Computed values

| Formula | Symmetry | System | Functional | Remark | Highest zone-center phonon frequency [cm-1] |
|---|---|---|---|---|---|
| hafnium titanate (HfTiO4) | P21/c | -1% strain applied along the [100] axis | PET-MAD-S 1.6 (machine-learned potential) | without LO-TO splitting | 799 |